elementary step TaF$_2$* + * → TaF* + F* on TaSi$_2$(10-12) with Si termination; rev-vdW-DF2; Ta–F distance in the transition state, breaking bond: 2.05 Å; absolute value of the transition-state imaginary frequency, frozen slab: 105 cm-1; q$_{Bader}$(ads) at the TS: 0.23 e; ZPE correction to E$_a$,fwd: -0.01 eV
splitting of adsorbed Ta(NH)F into adsorbed Ta(NH) and one fluorine adatom on the nitrogen-terminated (10-11) plane of epsilon-phase TaN; rev-vdW-DF2; Ta–F distance in the transition state, breaking bond: 2.74 Å; absolute value of the transition-state imaginary frequency, frozen slab: 137 cm-1; q$_{Bader}$(ads) at the TS: -0.83 e; ZPE correction to E$_a$,fwd: -0.03 eV